C14H13BrHgI2N4 (P-1) by r2SCAN+rVV10 => V/N 12.8 Å³ per atom
C18H20Cl6N2Si2 (P-1, triclinic) by r2SCAN+rVV10 => stiffness matrix element C11 14.8 GPa, stiffness matrix element C12 4.5 GPa, stiffness matrix element C13 7.5 GPa, stiffness matrix element C22 16.8 GPa, stiffness matrix element C23 9.3 GPa, stiffness matrix element C33 24.4 GPa
SrPtZn4 (P-6m2, hexagonal) by DFT (r2SCAN) => intraband plasma frequency 5.58 eV, RMS Fermi velocity 6.58 ×10⁵ m/s, ρλ 11.7 ×10⁻¹⁶ Ω m², smallest intraband plasma frequency 4.75 eV, maximum plasma frequency 6.96 eV, resistivity × MFP along the best axis 7.95 ×10⁻¹⁶ Ω m²
Hf6IrGa2 (P-62m, hexagonal) by DFT (r2SCAN) => real permittivity ε′ at 633 nm 2.9, imaginary permittivity ε″ at 633 nm 17
InTaF6 (P1, triclinic) by DFT (r2SCAN) => magnitude of the Ta quadrupole coupling constant 342 MHz, highest Ta NQR frequency 73.1 MHz
C6H12O12·2H2O (P-1, triclinic) by r2SCAN+rVV10 => effective mass of electrons 0.69 m₀
AgGaAl2 (R-3m, rhombohedral) by DFT (r2SCAN) (remark: metallic, and in good metals electrons carry most of the heat) => K/G 2.73, longitudinal elastic wave velocity (vl) 4.74 km s⁻¹, S-wave velocity VS 2.35 km s⁻¹, Debye velocity 2.64 km s⁻¹, θ_Debye 308 K, amorphous limit of the lattice thermal conductivity 0.81 W m⁻¹ K⁻¹
BaIr2Ge2 (I4/mmm, tetragonal) by DFT (r2SCAN) => ħω_p (intraband, unscreened) 3.09 eV, smallest principal value of unscreened ħω_p 2.62 eV, lowest bulk plasmon energy 12.45 eV, percentage of solar radiation absorbed by an opaque slab 52 %, luminous transmittance of a 10 nm thick film 34 %, width of the photon-energy range with hyperbolic dispersion 0.00 eV